Formula & System & Theory & Remark & ⁶⁹Ga A-tensor eigenvalue of least magnitude [MHz] & Intermediate-magnitude principal value of the ⁶⁹Ga hyperfine tensor [MHz] & Largest-magnitude principal value of the ⁶⁹Ga hyperfine tensor [MHz] \\
\hline
GaN & Mg_Ga-Al_Ga complex, charge 0, spin 1/2, about C1 symmetry, nucleus: Ga with 4 N at 1.91 to 1.96 Å, 1.91 Å from the atom with the most spin, the higher in isotropic coupling's size of 2 such & HSE & may not be the lowest state of this charge; not fully relaxed; the cell is far too small for this state; the isotropic part lacks core polarization & -33.2 & -34.8 & -35.3 \\